Calculated properties

Crystal & Space group & Method & Remark & Result \\
\hline
CaHgBr2 & R-3m & WC & - & elastic constant C44 -3.14 GPa \\
L12 ZrPt$_{3}$ & - & PBEsol & - & elastic constant C44 139.9 GPa; Poisson's ratio (Hill average) 0.295; longitudinal speed of sound in a polycrystal 4.840 km/s; transverse speed of sound in a polycrystal 2.612 km/s; elastic Debye temperature 345.1 K \\
Gd3 Mg1 O1 & Pm$\bar{3}$m & r²SCAN & not the ground state & elastic constant C44 39.05 GPa; largest spin moment on one atom 7.146 μB; Poisson's ratio (Hill average) 0.284; longitudinal speed of sound in a polycrystal 3.889 km/s; transverse speed of sound in a polycrystal 2.135 km/s; elastic Debye temperature 247.6 K \\
Ir1 Ni2 Ru3 & P3m1 & HSE06 & - & elastic constant C44 105.0 GPa; Poisson's ratio (Hill average) 0.298; longitudinal speed of sound in a polycrystal 6.038 km/s; transverse speed of sound in a polycrystal 3.237 km/s; elastic Debye temperature 462.4 K \\
Ge2 Ni3 Sn1 & P6/mmm & PET-OMat-S (machine-learned potential) & - & elastic constant C44 62.18 GPa; Poisson's ratio (Hill average) 0.275; longitudinal speed of sound in a polycrystal 5.234 km/s; transverse speed of sound in a polycrystal 2.918 km/s; elastic Debye temperature 390.7 K \\
Ga5AlN2P4 & P3m1 & PET-OMat-S (machine-learned potential) & - & elastic constant C44 46.59 GPa; Poisson's ratio (Hill average) 0.261; Vickers hardness (empirical estimate) 7.561 GPa; longitudinal speed of sound in a polycrystal 6.134 km/s; transverse speed of sound in a polycrystal 3.488 km/s; elastic Debye temperature 442.7 K \\
Al1 As1 C2 W4 & P$\bar{6}$m2 & MACE-MPA-0 (machine-learned potential) & doubtful: the cell is unstable against strain in DFT & elastic constant C44 100.1 GPa; Poisson's ratio (Hill average) 0.306; longitudinal speed of sound in a polycrystal 4.857 km/s; transverse speed of sound in a polycrystal 2.566 km/s; elastic Debye temperature 362.0 K \\
Br1 H1 I1 Lu1 & P6$_{3}$mc & PET-MAD-S 1.6+D3(BJ) (machine-learned potential) & - & elastic constant C44 9.28 GPa; Poisson's ratio (Hill average) 0.227 \\
Ca2 H2 Se1 & P$\bar{3}$m1 & MACE-MPA-0 (machine-learned potential) & - & elastic constant C44 38.11 GPa; Poisson's ratio (Hill average) 0.219; longitudinal speed of sound in a polycrystal 5.601 km/s; transverse speed of sound in a polycrystal 3.360 km/s; elastic Debye temperature 413.5 K \\
Al4 As1 P2 Sb1 & I$\bar{4}$ & GFN1-xTB (tight binding) & - & elastic constant C44 43.44 GPa; highest zone-centre vibration of the computed cell 415.5 cm⁻¹; Poisson's ratio (Hill average) 0.308; Vickers hardness (empirical estimate) 4.727 GPa; longitudinal speed of sound in a polycrystal 5.728 km/s; transverse speed of sound in a polycrystal 3.016 km/s \\
Al3 Ga1 O8 Zn2 & R$\bar{3}$m & PET-MAD-S 1.6 (machine-learned potential) & - & elastic constant C44 86.68 GPa; Poisson's ratio (Hill average) 0.279; longitudinal speed of sound in a polycrystal 8.050 km/s; transverse speed of sound in a polycrystal 4.460 km/s; elastic Debye temperature 694.8 K \\
C2 Mg1 S1 Sc4 & P$\bar{6}$m2 & PET-OMat-S (machine-learned potential) & - & elastic constant C44 17.15 GPa; Poisson's ratio (Hill average) 0.279; longitudinal speed of sound in a polycrystal 6.326 km/s; transverse speed of sound in a polycrystal 3.504 km/s; elastic Debye temperature 446.5 K \\
Al1 Cd1 Zr2 & P4/mmm & PET-OMAD-S (machine-learned potential) & - & elastic constant C44 73.84 GPa; Poisson's ratio (Hill average) 0.283; longitudinal speed of sound in a polycrystal 4.864 km/s; transverse speed of sound in a polycrystal 2.674 km/s; elastic Debye temperature 329.1 K \\
Li3YAs2 & P-3m1 & PET-OMat-S (machine-learned potential) & - & elastic constant C44 45.62 GPa; Poisson's ratio (Hill average) 0.187; longitudinal speed of sound in a polycrystal 5.323 km/s; transverse speed of sound in a polycrystal 3.304 km/s; elastic Debye temperature 417.0 K \\
Al2 La1 Pt2 & I4/mmm & MACE-MPA-0 (machine-learned potential) & - & elastic constant C44 35.99 GPa; Poisson's ratio (Hill average) 0.386; longitudinal speed of sound in a polycrystal 3.719 km/s; transverse speed of sound in a polycrystal 1.601 km/s; elastic Debye temperature 198.9 K \\
ordered Ge$_{0.375}$Si$_{0.625}$C & P3m1 & PET-MAD-S 1.6 (machine-learned potential) & - & elastic constant C44 146.0 GPa; Poisson's ratio (Hill average) 0.170; Vickers hardness (empirical estimate) 25.39 GPa; longitudinal speed of sound in a polycrystal 9.907 km/s; transverse speed of sound in a polycrystal 6.245 km/s; elastic Debye temperature 921.8 K \\
Ga2B5N6P & R3m & PET-MAD-S 1.6 (machine-learned potential) & - & elastic constant C44 148.6 GPa; Poisson's ratio (Hill average) 0.251; Vickers hardness (empirical estimate) 23.33 GPa; longitudinal speed of sound in a polycrystal 10.22 km/s; transverse speed of sound in a polycrystal 5.889 km/s; elastic Debye temperature 964.8 K \\
N4 Nb2 Ti1 Zr1 & P3m1 & PET-OMAD-S (machine-learned potential) & - & elastic constant C44 130.8 GPa; Poisson's ratio (Hill average) 0.271; longitudinal speed of sound in a polycrystal 7.798 km/s; transverse speed of sound in a polycrystal 4.368 km/s; elastic Debye temperature 661.6 K \\
C1 Ga2 Hf6 & P4/mmm & MACE-MPA-0 (machine-learned potential) & - & elastic constant C44 91.26 GPa; Poisson's ratio (Hill average) 0.278; longitudinal speed of sound in a polycrystal 4.392 km/s; transverse speed of sound in a polycrystal 2.437 km/s; elastic Debye temperature 305.2 K \\
Sc4AuIn3 & P4/mmm & PET-MAD-S 1.6 (machine-learned potential) & - & elastic constant C44 49.73 GPa; Poisson's ratio (Hill average) 0.282; longitudinal speed of sound in a polycrystal 3.959 km/s; transverse speed of sound in a polycrystal 2.182 km/s; elastic Debye temperature 260.4 K \\
Ir1 Mo1 Ti1 V1 & F$\bar{4}$3m & PBEsol & - & elastic constant C44 99.24 GPa; Drude plasma energy (mean over directions) 3.152 eV; resistivity times mean free path, ρλ (mean over directions) 22.97 10⁻¹⁶ Ω m²; Poisson's ratio (Hill average) 0.292; longitudinal speed of sound in a polycrystal 6.047 km/s; transverse speed of sound in a polycrystal 3.276 km/s \\
K1 P1 S2 & P$\bar{3}$m1 & PET-OMat-S+D3(BJ) (machine-learned potential) & - & elastic constant C44 31.70 GPa; Poisson's ratio (Hill average) 0.249; longitudinal speed of sound in a polycrystal 5.886 km/s; transverse speed of sound in a polycrystal 3.402 km/s; elastic Debye temperature 408.3 K \\
Al1 Ga3 N3 P1 & R3m & PET-OMat-S (machine-learned potential) & - & elastic constant C44 70.23 GPa; Poisson's ratio (Hill average) 0.247; Vickers hardness (empirical estimate) 12.12 GPa; longitudinal speed of sound in a polycrystal 7.106 km/s; transverse speed of sound in a polycrystal 4.121 km/s; elastic Debye temperature 570.8 K \\
Ga2 P1 Ti3 Zr3 & P$\bar{6}$2m & PET-OMat-S (machine-learned potential) & - & elastic constant C44 87.31 GPa; Poisson's ratio (Hill average) 0.260; longitudinal speed of sound in a polycrystal 5.915 km/s; transverse speed of sound in a polycrystal 3.366 km/s; elastic Debye temperature 425.5 K \\